First-principles data

- cesium cobalt oxide CsCoO2 [I-42d]: r2SCAN+rVV10 E_form -1.47 eV per atom
- lithium molybdenum oxide Li4Mo5O10 [P-1]: r2SCAN+U net spin moment 0.00 μB/atom